formula & space group & case & functional & remark & result & experimental value \\
\hline
scandium cobalt phosphide (Sc2CoP) & Amm2 & - & G0W0@r2SCAN & - & G0W0 electron lifetime at 2 eV 4.8 fs; mean free path for inelastic scattering of 2 eV electrons at the G0W0 level 1.1 nm; mean free path for inelastic scattering of 5 eV electrons at the G0W0 level 0.3 nm; hot-hole lifetime at 2 eV (G0W0) 3.3 fs; hot-hole inelastic mean free path λ_h at 2 eV from one-shot GW 0.4 nm & - \\
Zr-W compound ZrW7 & P4/mmm & - & r2SCAN & - & ratio of the two largest principal plasma energies (smaller/larger) 1; integrated solar absorptance A_sol of an optically flat surface 37 %; luminous transmittance in daylight (10 nm film) 19 %; plasmonic figure of merit −ε′/ε″ at 633 nm 0.09; reflectance at 633 nm 59 %; reflectivity difference ΔR between polarisations at λ = 633 nm 1 points & - \\
Mg-Bi compound MgBi2 & Fd-3m & - & G0W0@r2SCAN & - & G0W0 electron lifetime at 2 eV 7.0 fs; mean free path for inelastic scattering of 2 eV electrons at the G0W0 level 6.2 nm; mean free path for inelastic scattering of 5 eV electrons at the G0W0 level 1.08 nm; hot-hole lifetime at 2 eV (G0W0) 6.7 fs; hot-hole inelastic mean free path λ_h at 2 eV from one-shot GW 6.2 nm & - \\
gallium telluride (Ga2Te3) & Cc & temperature: 300, grain: 1 & Boltzmann equation in r2SCAN & - & Tr(κ_L)/3 at room temperature from DFT (r2SCAN) and the Boltzmann transport equation 3.27 W/mK; minimum principal component of κ_ph(300 K) from the BTE at the r²SCAN level 2.68 W/mK; max/min LTC anisotropy at room temperature (DFT-r2SCAN + BTE) 1.43; average phonon broadening relative to mode frequency at room temperature from the BTE with the r2SCAN functional 1.10 %; wave-like tunneling fraction of the lattice thermal conductivity at room temperature from the Boltzmann transport equation with r2SCAN 1.80 %; isotropically averaged lattice contribution to the thermal conductivity at room temperature for a crystallite size of 1 nm (Boltzmann equation, r2SCAN functional) 0.253 W/mK & Ga2Te3 (defect zinc blende, F-43m): thermal conductivity 0.469 W/(m K) (lattice part) \\
copper beryllium gallium telluride (CuBe2GaTe4) & I-4 & temperature: 300 & Boltzmann equation in r2SCAN & - & Tr(κ_L)/3 at room temperature from DFT (r2SCAN) and the Boltzmann transport equation 17.83 W/mK; r2SCAN phonon thermal conductivity κ_ph in the direction of poorest heat conduction at room temperature 16.74 W/mK; lattice thermal conductivity anisotropy κ_max/κ_min at room temperature (r2SCAN) 1.1; mean phonon Γ/ω (r2SCAN, 300 K) 0.7 %; wave-like tunneling fraction of the lattice thermal conductivity at room temperature from the Boltzmann transport equation with r2SCAN 0.30 % & - \\
strontium scandium sulfide (SrSc2S4) & Pnma & - & r2SCAN+rVV10 & - & bulk modulus B_0 78 GPa & - \\
Ti5GeSi2 & Cmcm & - & r2SCAN & - & cell volume per atom 15.6 A^3/atom & - \\
ZnSrB2O5 & C2 & - & r2SCAN & - & E_form -2.61 eV atom⁻¹ & - \\
Ba-Zn-Sn compound BaZnSn3 & I4mm & - & the Boltzmann equation for a metal (r2SCAN, scaled by Ziman's formula, with PBEsol's spin-orbit correction) & - & phonon-limited resistivity at 77 K from the Ziman formula (r2SCAN, including any spin-orbit correction) 5.16 micro-ohm cm & - \\
Ti-Mn compound TiMn & Pm-3m & - & revTPSS & - & net spin moment 0.35 μ_B/atom & - \\
MnMgO3 ilmenite & - & - & r2SCAN & - & cell volume per atom 9.6 A^3/atom & - \\
TlP & F-43m & - & HSE06 & - & computed bandgap energy 0.00 eV & - \\
strontium indium oxide (Sr4In2O7) & P2_1/c & - & r2SCAN & - & cell volume per atom 16.2 A^3/atom & - \\
Ti3ON & Imm2 & - & r2SCAN+rVV10 & - & cell volume per atom 11.1 A^3/atom & - \\
Ge2Se & Cmcm & - & optB86b-vdW & - & E_form -0.09 eV atom⁻¹ & - \\
ordered Ga0.5Al0.5Sb & R3m & - & r2SCAN with the gap of HSE06, with independent particles & - & extinction coefficient k of the film at 532 nm 0.52; optical constant n of the film at a wavelength of 532 nm 4.76 & - \\
MgAg2SiTe4 & I-4 & - & r2SCANh & without LO-TO splitting & ω_max(Γ) 346 cm^-1 & - \\
Y-Co-Ni compound YCo3Ni2 & Cmmm & - & r2SCAN & - & net spin moment 0.92 μ_B/atom & - \\
BaAuO2 & C2/m & - & r2SCAN & - & D_calc 8.41 g/cc; energy above the convex hull of competing phases 53 meV per atom; atomisation energy per atom 4.39 eV atom⁻¹ & - \\
Ga2GeSe & I-42d & - & HSE06 & - & minimum vertical separation between the two lowest conduction bands near the CBM (HSE06, up to 5 eV) 0.72 eV & - \\
MoPr2B2O9 & P-1 & - & HSE06 & 4f levels left out & computed minimum direct band gap 4.71 eV & - \\
pyrophanite (MnTiO3) & R-3 & (10-17) surface & r2SCAN & - & surface energy per unit area 0.94 J m⁻² & - \\
Tb2IrZn & P21/m & - & r2SCAN & - & room-temperature resistivity 46.7 micro-ohm cm & - \\
bismuth titanium niobium oxide (BiTiNbO6) & P1 & (1-11) surface plane & r2SCAN+rVV10 & - & surface energy per unit area 0.78 J m⁻² & - \\
LaNb7O12 & P21/c & - & DD-RSH-CAM with r2SCAN's spin-orbit coupling & - & computed bandgap energy 1.22 eV & - \\
manganese vanadium oxide (Mn2VO5) & C2/c & gap: G0W0, wavelength: 248, period: 100, width: 30, height: 150 & Meep, on r2SCAN+U with the gap of VASP's G0W0@r2SCAN & - & WGP ER (λ = 248 nm) 25.1 dB; transmittance of the wire-grid polariser at a wavelength of 248 nm 47 % & - \\
hexagonal Dy2O3 & - & - & PBE0 & 4f levels left out & computed minimum direct band gap 6.67 eV & Dy2O3 (Ia-3): band gap 4.8 eV \\
CdZn2Te3 & Cc & - & r2SCAN & - & E_form -0.56 eV atom⁻¹ & - \\
ZnHPO4·H2O & P1 & - & r2SCAN+rVV10 & - & D_calc 2.78 g/cc; energy above the convex hull of competing phases 26 meV per atom; atomisation energy per atom 4.34 eV atom⁻¹ & - \\
CrSi2-type Sn2Hf & - & - & the Boltzmann equation for a metal (r2SCAN, scaled by Ziman's formula, with PBEsol's spin-orbit correction) & - & phonon contribution to the electrical resistivity at 77 K (Ziman formula) 4.01 micro-ohm cm & - \\
Sc5P4Se & I4/m & - & PBEsol & - & phonon-limited electrical resistivity at room temperature in the lowest-resistivity direction 13.53 micro-ohm cm; resistivity anisotropy ρ_max/ρ_min 1.08; phonon contribution to the electrical resistivity at 77 K (Ziman formula) 1.14 micro-ohm cm; phonon-limited TCR at room temperature 0.412 % per K; Drude relaxation time at room temperature 24.4 fs; DFT-PBEsol intraband plasma frequency 3.75 eV & - \\
vanadium nickel silicide (VNiSi) & Pnma & - & r2SCAN & - & cell volume per atom 12.2 A^3/atom & - \\